[PBEsol] SiC in Pmma: E_f = 0.18 eV atom⁻¹ [observed: SiC (3C, F-43m): formation enthalpy = -62.7 kJ/mol, or -0.325 eV/atom (298 K)]
[PBEsol] Fe3W2MoGe2 in Pmmm, no. 47 (remark: doubtful: it includes the strain energy of another functional's geometry): E_f = 0.16 eV atom⁻¹
[PBE] MnYAs2 in P4/nmm, no. 129, (100) facet, 5.8 Å thick: D(E) averaged from about 0.2 eV below to about 0.2 eV above E_F = 0.618 states/eV per atom, spin polarisation in the vicinity of the Fermi level = -34.59 %, largest local spin magnetic moment μ_spin = 2.785 μB
[WC] ZrHfCa2S6 in R3, no. 146: E_f = -1.77 eV atom⁻¹